First-principles data

Within rev-vdW-DF2//r²SCAN+rVV10, the reaction Hf(MeCp)2Me(OMe) → C14H19HfO* + H* (by C-H scission; Hf(MeCp)2Me(OMe) = methoxo(methyl)bis(methylcyclopentadienyl)hafnium) at a full inhibitor layer of (dimethylamino)trimethylsilane (bound by SiMe3(NMe2) → SiC5H14N* + ½ H2; 2.0 per nm²) on bare W(110) (1.48 nm² cell) (remark: not checked against measurements; the inhibitors move aside, over an unknown barrier) is found to have an energy change of reaction from isolated reactants to adsorbed products of -0.32 eV.